formula, space group, functional, formation energy [eV per atom]
NiPd11Tl4H3, P4mm, r2SCAN, -0.2
PdSi6, R-3m, r2SCAN, -0.1